| formula | symmetry | case | functional | remark | result |
|---|---|---|---|---|---|
| InGaS3 | Cmc21 | - | LAK | - | electron effective mass 0.29 m0 |
| CaAuSb | P63mc | (10-10) surface, 12.1 Å film | HSE06 | - | computed bandgap energy 0.55 eV |
| CsClF6 | R-3m, No. 166 | - | GGA-PBEsol | - | Hill shear modulus 3.36 GPa; E_Hill 9.11 GPa; C11 18.97 GPa; C12 7.45 GPa; C13 7.05 GPa |
| CaY6Se8 | Fm-3m | - | r²SCAN | - | lattice parameter a 11.50 angstrom |
| Ti3TaIn2C2 | P3m1, No. 156 | W(Ta), 1/4 substitution | GGA-PBEsol | - | average DOS within approximately ±0.4 eV of the Fermi level 0.356 states/eV per atom |
| Sc3AuGa2 | P4/mmm, No. 123 | (110)-oriented surface, thickness t = 4.8 Å | SOGGA | - | surface energy γ 1.43 J/m² |
| TaNb6In | Pm-3 | neutral Nb-on-Ta antisite, 32-atom cell, from the pure elements | r²SCAN+D3(BJ)-ATM | doubtful: it includes the strain energy of another functional's geometry | ΔE_f 0.14 eV |
| Ru2Rh2NiAl5 | - | (110) film, about 8 Å thick | LDA | - | E_vac − E_F 4.82 eV |
| Ca3Ir2B | C2/c, No. 15 | - | MACE-MPA-0 (machine-learned potential) | doubtful: the cell is unstable against strain in DFT | incompressibility 70 GPa |
| Mg2Pt6B | Fm-3m, No. 225 | Mg(Pt)^×, relative to the pure elements, supercell of 36 atoms | AM05 | doubtful: it includes the strain energy of another functional's geometry | ΔE_f -0.74 eV |
| Au3In4Sb2 | Immm, No. 71 | - | r²SCAN | - | ΔE_f -0.17 eV/atom |
| VMoN2 | P-6m2 | (11-20) surface, 5.6 Å film | HSE06 | - | average DOS within approximately ±0.2 eV of the Fermi level 0.388 states/eV per atom |
| CsPdTe | C2/m, No. 12 | (010)-oriented surface, thickness t = 4.6 Å | r²SCAN | - | surface energy γ 0.54 J/m² |
| alpha-cristobalite GeO2 | P41212, No. 92 | Sn(Ge), 1/8 substitution | HSE06 | doubtful: it includes the strain energy of another functional's geometry | substitution energy E_sub 1.14 eV |
| ScPd | Cmcm, No. 63 | (010)-oriented surface, thickness t = 9.8 Å | MS-PBEl | - | average DOS within approximately ±0.2 eV of the Fermi level 0.692 states/eV per atom |
| HfSeTe | F-43m | - | HSE06 | - | computed bandgap energy 0.31 eV |
| CV2 | P-3m1 | Y substituting for V, 1 in 18 | r²SCAN | - | lattice parameter a 2.917 angstrom; cell length c 4.566 angstrom; mean dopant–neighbour distance over the 3 closest atoms 2.278 angstrom; per-atom volume change ΔV/V_0 4.301 % |
| NiAuSn2 | Pmmn, No. 59 | (001)-oriented surface, thickness t = 9.0 Å | r²SCAN | - | computed bandgap energy 0.00 eV |
| La2Rh3Au | R-3m, No. 166 | Rh(La)^×, relative to the pure elements, supercell of 24 atoms | MACE-MPA-0 (machine-learned potential) | - | ΔE_f 2.24 eV |
| Ca2Mg3Au2Ga | Cm, No. 8 | - | r²SCAN | - | average DOS within approximately ±0.2 eV of the Fermi level 0.465 states/eV per atom |
| Ba6FeCoC8 | P-1, No. 2 | - | WC | doubtful: it includes the strain energy of another functional's geometry | mixing energy relative to Ba3CoC4 and Ba3FeC4 in the C2/m structure 0.338 meV atom⁻¹ |
| InGaAl5P7 | R3m | neutral Al-on-P antisite (site 5 of 7), 42-atom cell | GGA-PBEsol | - | avg. 1NN radial relaxation around the defect (+ outward, − inward) 0.147 angstrom; maximum host-atom displacement 0.159 angstrom |
| GaAlSe3 | - | V(Al)^× in a sheet, 60-atom supercell | r²SCAN | - | total spin moment m_s of the cell 3 μB; maximum local spin moment 0.411 μB |
| FrK2As | Fm-3m, No. 225 | Si(As), 1/8 substitution | MS1 | - | total spin moment m_s of the cell 1 μB; maximum local spin moment 0.178 μB |
| Ti2TaSi6 | C222 | - | GGA-PBEsol | - | cell volume per atom 14.0 A^3/atom |
| Rh7Co2 | P-31m, No. 162 | (0001)-oriented surface, thickness t = 12.8 Å | GGA-PBEsol | not the ground state | average DOS within approximately ±0.2 eV of the Fermi level 1.478 states/eV per atom; near-E_F spin polarization -5.06 %; maximum local spin moment 1.866 μB |
| Hf2Nb2CN2 | Imm2, No. 44 | (100)-oriented surface, thickness t = 6.6 Å | GGA-PBEsol | - | surface energy γ 1.86 J/m² |
| NbWAl6 | C2/m, No. 12 | V(Al)^× (next to 8 Al, 2 Nb and 2 W), relative to the pure elements, supercell of 24 atoms | MACE-MPA-0 (machine-learned potential) | - | ΔE_f 1.78 eV |
| LaRhPdSbAs | P4/nmm, No. 129 | (100)-oriented surface, thickness t = 17.9 Å | r²SCAN | - | computed bandgap energy 0.00 eV |
| Ga3AlN2P2 | Cm, No. 8 | - | HSE06 | - | computed bandgap energy 0.00 eV |
| TiNiGe half-Heusler | - | - | PBE0 | - | computed bandgap energy 1.53 eV |
| MoTe2 | P-6m2, No. 187 | - | EV93 | doubtful | electron effective mass 0.90 m0 |